According to r²SCAN+rVV10, KLi₄Sb₄ (space group Immm, no. 71) has a magnetic moment of 0.00 μB per atom.
According to r²SCAN+rVV10, ThPb (space group Fm3̄m, no. 225) has a density of 10.86 g/cm³, a cohesive energy of 5.19 eV/atom and a states at Fermi level of 0.246 per eV per atom. In experiments on ThPb (tetragonal, related to α-ThSi2, I41/amd), the density is 12.51 g/cm³ (X-ray density, X-ray powder diffraction).